First-principles data

At the r2SCAN+rVV10 level, an m-HfO₂ (111) slab in vacuum (P21/c, 5 cation layers) (at -3% biaxial strain, bare) (remark: not checked against measurements) shows a surface energy (mean of both faces, relative to the equally strained crystal) of 1.64 J/m2, an energy relative to the bulk monoclinic (P21/c) phase without strain of 540.2 meV per cation, an energy of the equally strained crystal that it was cut from relative to the bulk monoclinic (P21/c) phase without strain of 72.0 meV per cation and a magnitude of the difference between its faces' vacuum levels of 0.00 eV.
At the r2SCAN + Landauer transport level, B at the Σ3 (110) twist grain boundary in bcc Mo (interstitial, 1.19 solute atoms per nm²) (remark: this method missed its lab check on pure metals' clean boundaries; may not be converged) shows a specific resistance added to the clean boundary's of 0.023 fΩ m², a specific resistance of 0.783 fΩ m², a mean electron reflection probability of 47.5 % and a Landauer conductance per area of 0.6069 ×10¹⁵ S/m².
According to TASK on r2SCAN geometries, GaN (space group P63mc) doped with 1.2×10²¹ cm⁻³ O (2.78% of the N sublattice) (periodic array of neutral dopants, at the undoped r2SCAN lattice, no spin-orbit coupling) (remark: not checked against measurements) has a band velocity relative to the undoped band's (corrected for the array's band folding, at the Fermi surface) of 0.99, a spectral weight kept by the unfolded band (at the Fermi surface) of 88 %, a share of the band on O (at the Fermi surface) of 3.9 % and a share of the band on the replaced atom before doping (at the Fermi surface) of 1.8 %.
According to PBE0-D3(BJ)//ωB97X-D3(BJ), the electron-induced heterolysis FeO(OH)₂ → FeO(OH)⁺ + OH⁻ in the gas phase (remark: not checked against measurements) has a thermochemical threshold energy at 0 K of 10.92 eV.
According to transition-state theory on r2SCAN+rVV10, the reaction Ru(PhEt)(Et-chd) → Ru(PhEt)* + Et-chd* (Ru(PhEt)(Et-chd) = (1-ethyl-1,4-cyclohexadiene)(ethylbenzene)ruthenium) at a full inhibitor layer of 3-hexyne (bound by hexyne → C6H9* + ½ H2; 3.2 per nm²) on clean Ru(0001) (1.57 nm² cell, gas at 10 Pa) (remark: not checked against measurements; a structure isn't fully relaxed; from a constrained structure, not a true saddle; its electronic state is in doubt; the final products' energy is unknown; the inhibitors move aside, over an unknown barrier; with estimated vibrations) has a log10 of the net rate per site in s⁻¹, ignoring competing reactions (150 °C) of -86.0, a log10 of the net rate per site in s⁻¹, ignoring competing reactions (250 °C) of -69.6 and a log10 of the net rate per site in s⁻¹, ignoring competing reactions (350 °C) of -58.5.
At the r2SCAN meta-GGA level, interstitial fluorine at an intrinsic stacking fault on the (111) plane of cubic copper (space group Fm3̄m) shows a Bader charge of F (on the lowest site in the fault) of -0.80 e, a distance from F to its nearest atom (on the lowest site in the fault) of 2.061 Å, a Bader charge of F (far from the fault) of -0.76 e, a distance from F to its nearest atom (far from the fault) of 1.919 Å and a relaxation volume (far from the fault) of 16.4 Å³.
According to r2SCAN with HSE06 band edges, La replacing Ti (LaTi) in anatase titanium(IV) oxide (in the growth that favours it most, with chemical potentials relative to the elements of -8.42 eV for La and -7.8 eV for Ti) (remark: not converged with the cell's size; not checked against measurements) has a formation energy with Fermi level at valence band top (charge +3) of 1.51 eV, a formation energy with Fermi level at valence band top (charge +2) of 3.47 eV, a formation energy with Fermi level at valence band top (charge +1) of 3.73 eV, a formation energy with Fermi level at valence band top (charge 0) of 4.74 eV, a formation energy with Fermi level at valence band top (charge -1) of 5.80 eV and a formation energy with Fermi level in mid gap of 3.99 eV.
According to PBE0-D4//rev-vdW-DF2, solid Sn(C7H15N2O)2 (C7H15N2O has SMILES CN(C)C([O-])=NC(C)(C)C) (molecular crystal, space group P-1, 2 formula units per primitive cell) (remark: the same calculation in rev-vdW-DF2 missed its lab check on differences between like compounds; melting and decomposition are ignored; this method overstates metal-organics' vapor pressures, on average over tenfold) has a log10 of the vapor pressure in Pa (25 °C) of -0.1, a log10 of the vapor pressure in Pa (75 °C) of 2.5, a log10 of the vapor pressure in Pa (125 °C) of 4.4, a log10 of the vapor pressure in Pa (175 °C) of 5.9 and a sublimation temperature at a vapor pressure of 1 Torr of 340 K.
According to PBE0-D3(BJ)//ωB97X-D3(BJ), the gas-phase dissociation Rh(C2H4)(CO) → Rh(CO) + C2H4 (remark: not checked against measurements) has a bond dissociation energy at 0 K of 1.47 eV.
According to HSE06-D3(BJ)//r2SCAN+rVV10, the reaction C4H10O3P* + H2O → BuPO3H2 + OH* at a full inhibitor layer of butylphosphonic acid (bound by BuPO3H2 + OH* → PC4H10O3* + H2O; 5.6 per nm²) on Cu₂O(100) with 5.6 bridging OH/nm² (model of native copper oxide) (1.43 nm² cell) (remark: r2SCAN+rVV10 missed its lab check on layers' densities and losses) has a reaction energy (from the separated reactants to the adsorbed products) of 0.99 eV, a reaction energy (from the separated reactants to the separated products) of 1.28 eV and a desorption energy of the gaseous product of 0.29 eV.
At the harmonic transition-state theory on RPBE//rev-vdW-DF2 level, H loss from adsorbed AlH(CH₃)₂ to give Al(CH₃)₂* and H* on the Al/Ni termination of NiAl(110) after preadsorption of 8.5 CO/nm² (0.94 nm² cell) (remark: any barrier to entering the layer is left out) shows a log10 of the reaction probability per collision from the gas (300 °C, if the layer doesn't block it) of -13.2.
At the LAK on r2SCAN+rVV10 geometries level, 2H-WS₂:Nb (P63/mmc, [Nb] = 5.7×10²⁰ cm⁻³, 3.12% of W sites) (bulk layered crystal, periodic array of neutral dopants, at the undoped r2SCAN+rVV10 lattice, no spin-orbit coupling) (remark: not checked against measurements) shows a Fermi level below the valence band edge (undoped host with as many holes in rigid bands) of 0.368 eV and a density of states at the Fermi level (undoped host with as many holes in rigid bands) of 2.6e+21 per eV per cm³.
At the LAK ΔSCF on r2SCAN geometries level, a Zn atom (neighbours O at 1.97, 2.02 and 2.06 Å; H at 1.62 Å; nearest metal Zn at 2.69 Å; 1.62 Å from the defect) at interstitial H (charge -1; as H on metal; nearest metals Zn at 1.6 Å, Zn at 1.7 Å, Zn at 3.2 Å, Zn at 3.2 Å and Zn at 3.2 Å) in a-Ga-Zn-O (cation ratio Ga:Zn = 1:5) (remark: not checked against measurements; a learned potential made the glass; usually not the lowest form at this charge; without the cell's charged background, about 0.2 eV higher per unit of positive charge) shows a core-level Zn 2p binding-energy shift (relative to its element's mean in the defect-free film) of 0.34 eV.
At the rev-vdW-DF2 level, B in place of one Ni atom 4.0 Å below the Ni/Si-terminated NiSi(111) surface (axes b < a < c) (remark: this method missed its lab check on pure metals) shows a substitution energy (B taken from gaseous BH3 minus 3/2 H2, Ni returned to ferromagnetic solid Ni) of 1.45 eV.
At the r2SCAN-D4//ωB97X-D3(BJ) level, the gas-phase ion-pair formation e⁻ + Zn(allyl)Cl → ZnCl⁻ + allyl⁺ + e⁻ (remark: not checked against measurements) shows a thermochemical threshold energy at 0 K of 8.49 eV.
At the r2SCAN+rVV10 level, polar orthorhombic (Pca21) HfO₂ with Sc on 6.25% of the cation sites and F on 3.12% of the anion sites (stress-free, one quasi-random Hf30Sc2O62F2 cell) shows a mean static permittivity (at fixed strain) of 20.5, a static permittivity along the long axis a (at fixed strain) of 18.4, a static permittivity along b (at fixed strain) of 21.8 and a static permittivity along the polar axis c (at fixed strain) of 21.3.
At the HISS level, Sn on Ge's site next to interstitial H in diamond-cubic Ge (space group Fd-3m) (net spin 0 μB at charge +1 and 1 μB at charge 0, in a metastable form at charge 0) (remark: one charge is never the lowest (negative U); the pair isn't bound at some charges; from an extrapolated curve; such barriers missed their lab check, and real ones can be far lower) shows a classical capture barrier from the configuration-coordinate curves (electron capture at charge +1) of 0.04 eV and a Marcus capture barrier (electron capture at charge +1) of 0.03 eV.
At the r2SCAN meta-GGA level, the three-layer twin on (111) in cubic aluminium arsenide (space group F4̄3m) (both faces together) shows an expansion normal to the fault of 0.021 Å and a step in an electron's potential energy across the fault (going towards the cation face) of 0.049 eV.
At the r2SCAN meta-GGA level, an In atom (bonded to 5 O; 3.75 Å from the defect) at interstitial H (charge -1; as H on metal; nearest metals Zn at 1.6 Å, Ga at 1.8 Å, In at 3.0 Å, In at 3.2 Å and Zn at 3.3 Å) in amorphous InGaZnO_x (In/Ga/Zn molar ratio 2/1/1) (remark: such values missed their lab check, which had only other elements; a learned potential made the glass; usually not the lowest form at this charge) shows a quadrupole coupling C_Q of ¹¹⁵In of -215 MHz and a field-gradient asymmetry η of 0.75.
At the PBEsol (partly with r2SCAN force constants) + T-matrix and Boltzmann transport level, H on N's site in wurtzite AlN (space group P63mc) (charge +2, no free-carrier scattering, averaged over directions) (remark: the same calculation in r2SCAN missed its lab check on dopants that give free carriers; the defect's scattering is probably a little low) shows a threshold defect concentration (lowering the lattice thermal conductivity at 300 K by 10%) of 5.6e+18 cm⁻³ and a threshold defect concentration (lowering the lattice thermal conductivity at 300 K by 50%) of 8.5e+19 cm⁻³.
At the LAK on r2SCAN geometries level, a Zn atom (bonded to 4 O; 2.61 Å from the defect) at interstitial H (charge -1; as a hydroxyl; nearest metals Zn at 2.4 Å, Zn at 2.5 Å, Zn at 2.6 Å, In at 2.6 Å and Ga at 2.8 Å) in amorphous InGaZnO₄ (a-InGaZnO₄) (remark: such values missed their lab check; a learned potential made the glass; it may ionize in a larger cell; metals trap two of the electrons, and in HSE06 such forms are almost never as stable as charge +1) shows a quadrupole coupling C_Q of ⁶⁷Zn of 22.4 MHz.
According to HISS, an O vacancy near the interface of monoclinic HfO₂(001) on amorphous SiO₂ (1.5 Å into the monoclinic HfO2 from interface 1, at a site bonded to 3 Hf) (remark: one site in one model; the same calculation in HSE06 missed its lab check) has an effective correlation energy U (charge +1) of 0.68 eV, an effective correlation energy U (charge 0) of 1.48 eV and an effective correlation energy U (charge -1) of 0.72 eV.
According to r2SCAN ΔSCF on r2SCAN+rVV10 geometries, a C atom (bonded to 3 H and N; one of 6 alike) of intact adsorbed Sn(NMe2)4 on RuAl(110) (clean surface) (coverage 1.00 per nm²) (remark: not checked against measurements; partly dissociated, with a bond stretched by over 18%; at best metastable, as a reacted form is lower) has a core-level C 1s binding-energy shift (relative to C bonded to 3 H and N in gaseous Sn(NMe2)4, after adding the adsorbate-free surface's work function) of -1.14 eV, an initial-state part of the C 1s shift (relative to C bonded to 3 H and N in gaseous Sn(NMe2)4, after adding the adsorbate-free surface's work function) of 1.04 eV and a final-state (screening) part of the C 1s shift (relative to C bonded to 3 H and N in gaseous Sn(NMe2)4, after adding the adsorbate-free surface's work function) of -2.18 eV.
At the RPBE ΔSCF on r2SCAN+rVV10 geometries level, an O atom (in C4MoO4; bonded to C; O-C 1.14 Å; one of 2 alike) of reacted Mo(CO)6 (split into C4MoO4 (on Rh) and 2 × CO (on Rh)) on clean Rh(111) (coverage 1.01 per nm²) (remark: not checked against measurements; other products may be lower; a charge-transfer final state, so the main line may lie higher) shows a core-level O 1s binding-energy shift (relative to O bonded to C in gaseous hexacarbonylmolybdenum, after adding the adsorbate-free surface's work function) of -3.05 eV.
According to r2SCAN ΔSCF on r2SCAN+rVV10 geometries, a surface Al atom (bonded to 5 O; 1.4 Å below the adsorbate-free surface's top heavy atom) beside the adsorbed product of the step O-H* + MoCl5 → O-MoCl4* + HCl on hydroxyl-covered (0001) face of alpha-Al₂O₃ bearing 15.3 bridged OH groups per square nanometre (coverage 0.73 per nm²) (remark: its lab check passed, but had no case like this; its calibration, in a metal, may not carry over; the product may have lower forms) has a core-level Al 2p3/2 binding energy (from the vacuum level of the adsorbate-free surface, calibrated to one measured line) of 77.86 eV.
At the binary-encounter-Bethe (BEB) theory on Hartree-Fock orbitals with an ωB97M-V threshold level, gaseous Ir(acac)(CO) (name: (acetylacetonato)(carbonyl)iridium) (remark: not checked against measurements; Hartree-Fock's electronic state may differ from DFT's) shows a total electron-impact ionization cross section at 8 eV of 0.0947 Å², a total electron-impact ionization cross section at 10 eV of 0.647 Å², a total electron-impact ionization cross section at 12 eV of 1.75 Å², a total electron-impact ionization cross section at 15 eV of 3.54 Å², a total electron-impact ionization cross section at 20 eV of 7.61 Å² and a total electron-impact ionization cross section at 30 eV of 14.4 Å².
According to r2SCAN + spin-orbit coupling, cubic AlAg₂Li (space group Fm3̄m) (r2SCAN structure) has a ballistic conductance per area (across the (001) plane) of 0.849 ×10¹⁵ S/m², a ballistic conductance per area (across the (110) plane) of 0.840 ×10¹⁵ S/m² and a ballistic conductance per area (across the (111) plane) of 0.868 ×10¹⁵ S/m².
At the r2SCAN-D4//ωB97X-D3(BJ) level, gaseous Sn(CF3)⁻ (triplet, anion of: (trifluoromethyl)tin) (remark: the singlet is spin-contaminated, so the true gap is probably about twice this) shows an electronic energy of the singlet relative to the triplet of 0.20 eV.
According to ωB97M-V/C-PCM//B3LYP-D4, the aqueous cleavage of the In-N bond of In(OH)2(H2O)-NHIn(OH)2(H2O) (a cluster model of InN) by OH⁻ (3 further explicit waters, etchant at 1 mol/L, hydrolysis) (remark: this method missed its lab check; includes the metal's uptake of water; the metal may hold too few waters; forms with a further bridge, which can be much lower, were left out) has a Gibbs energy of the reactant complex relative to the separated reactants (25 °C) of -65.0 kJ/mol, a Gibbs energy of the transition state relative to the separated reactants (In-N breaks, 25 °C) of -14.3 kJ/mol and a Gibbs energy of the product complex relative to the separated reactants (25 °C) of -70.0 kJ/mol.
At the r2SCAN ΔSCF on r2SCAN+rVV10 geometries level, a surface Co atom (bonded to H and 9 Co; level with the adsorbate-free surface's top heavy atom; one of 2 alike) beside reacted B2H6 (split into B2H5 (on Co) and H (on Co)) on bare Co(0001) (coverage 1.19 per nm²) (remark: its lab check passed, but had no case like this; other products may be lower; about the mean of a spin-split line) shows a core-level Co 2p3/2 binding-energy shift (relative to the substrate's own line) of -0.04 eV, an initial-state part of the Co 2p3/2 shift (relative to the substrate's own line) of -0.06 eV and a final-state (screening) part of the Co 2p3/2 shift (relative to the substrate's own line) of 0.02 eV.
At the optB88-vdW//rev-vdW-DF2 level, CH adsorbed on Ir(211) (1.09 nm² cell) (remark: lies above a mixture of thinner and denser layers in rev-vdW-DF2) shows a mean formation energy per adsorbate (13.7 per nm², against CH4(g) and H2(g)) of 1.22 eV.
At the CCSD(T)//ωB97X-D3(BJ) level, electron-impact dissociative attachment of SiOF(OH) gas forming SiF(OH) and O⁻ (remark: not checked against measurements) shows a thermochemical threshold energy at 0 K of 4.09 eV.